Computed values

Crystal	Space group	Functional	ΔEf [eV/atom]
F8InNa2Pu	Pmmm, #47	DFT (r2SCAN)	-3.3
Fe2Co	P4/mmm	DFT (r2SCAN)	-0.2
C5HfTi5	C2/m, #12	DFT (r2SCAN)	-0.9
NbPtRu	Cmcm, #63	DFT (r2SCAN)	-0.5
C3Nb4S3V2	C2/c, #15	DFT (r2SCAN)	-0.9
AsBa2Te4	P21/m, #11	r2SCAN+rVV10	-1.1
C10H8I3N2Sb	P-1, #2	r2SCAN+rVV10	-0.1
C8H32Mg2N2O24	P-1, #2	r2SCAN+rVV10	-1.1